First-principles data

Cd substituting for Ru at the (101̄1) coherent twin boundary in Ru [P6₃/mmc, No. 194] was studied in r2SCAN, where its Bader charge of Cd (on the tighter site in the fault plane) equals 0.20 e, its distance from Cd to its nearest atom (on the tighter site in the fault plane) equals 2.625 Å, its Bader charge of Cd (far from the fault) equals 0.26 e, its distance from Cd to its nearest atom (far from the fault) equals 2.716 Å and its relaxation volume (far from the fault) equals 5.0 Å³.

Within r2SCAN, Cd on Cu's site at the intrinsic stacking fault on (111) in Cu [Fm-3m] is found to have a Bader charge of Cd (on the site nearest the fault plane) of 0.19 e, a distance from Cd to its nearest atom (on the site nearest the fault plane) of 2.599 Å, a Bader charge of Cd (far from the fault) of 0.19 e, a distance from Cd to its nearest atom (far from the fault) of 2.598 Å and a relaxation volume (far from the fault) of 8.5 Å³.

Cd substituting for Au at the unstable stacking fault for 1/6[112̄] slip on (111) in Au [Fm3̄m, No. 225] was studied in r2SCAN, where its Bader charge of Cd (on the site nearest the fault plane) equals 0.71 e, its distance from Cd to its nearest atom (on the site nearest the fault plane) equals 2.863 Å, its Bader charge of Cd (far from the fault) equals 0.72 e, its distance from Cd to its nearest atom (far from the fault) equals 2.919 Å and its relaxation volume (far from the fault) equals 1.8 Å³.

Al-site Cd at the (111) ISF in AlSb (aluminum antimonide) [F4̄3m, No. 216] (q = -1) was studied in r²SCAN (VASP), where its Bader charge of Cd (on the site nearest the fault plane) equals 0.3 e, its shortest Cd-Sb distance (on the site nearest the fault plane) equals 2.782 Å, its displacement of Cd off its site (on the site nearest the fault plane) equals 0.01 Å, its Bader charge of Cd (far from the fault) equals 0.3 e, its shortest Cd-Sb distance (far from the fault) equals 2.773 Å and its displacement of Cd off its site (far from the fault) equals 0.01 Å.

Within r²SCAN+rVV10, one Cd atom on free-standing monolayer h-BN with a single B vacancy whose 3 rim atoms are replaced by O (where it lands) is found to have a Bader charge of Cd of 0.04 e, a Hirshfeld moment of Cd of 0.00 μB, a net spin moment of 0 μB and a shortest Cd-O distance of 3.24 Å.

Within r2SCAN, Cd substituting for Mo at the unstable stacking fault for 1/2[111̄] slip on (112) in Mo [Im3̄m, No. 229] is found to have a Bader charge of Cd (on the site nearest the fault plane) of -0.26 e, a distance from Cd to its nearest atom (on the site nearest the fault plane) of 2.752 Å, a Bader charge of Cd (far from the fault) of -0.25 e, a distance from Cd to its nearest atom (far from the fault) of 2.801 Å and a relaxation volume (far from the fault) of 3.0 Å³.

Within r²SCAN (VASP), In-site Cd at the (111) ISF in InAs (indium arsenide) [F4̄3m, No. 216] (q = -1) is found to have a Bader charge of Cd (on the site nearest the fault plane) of 0.6 e, a shortest Cd-As distance (on the site nearest the fault plane) of 2.644 Å, a displacement of Cd off its site (on the site nearest the fault plane) of 0.01 Å, a Bader charge of Cd (far from the fault) of 0.6 e, a shortest Cd-As distance (far from the fault) of 2.639 Å and a displacement of Cd off its site (far from the fault) of 0.01 Å.

Cd adatom on free-standing graphene with a hexavacancy (one six-membered ring missing) whose 6 rim atoms are replaced by N (at its landing site) was studied in r²SCAN+rVV10, where its Bader charge of Cd equals 1.27 e and its shortest Cd-N distance equals 2.32 Å.